Simulation summary

| Compound | Space group | observed | Method | Remark | TO phonon at Γ [cm⁻¹] |
|---|---|---|---|---|---|
| zinc manganite | I4_1/amd | - | B3LYP | the highest polar mode's | 602 |
| rock-salt strontium oxide | - | zone-centre TO phonon = 227 cm⁻¹ | PBE+D3 | - | 205 |
| alpha-calcium fluoride | - | zone-centre TO phonon = 257 cm⁻¹ (fluorite, F1u mode, infrared) | SCAN | - | 268 |
| delafossite LaCuO2 | R-3m | - | DFT-PBE | the highest polar mode's | 586 |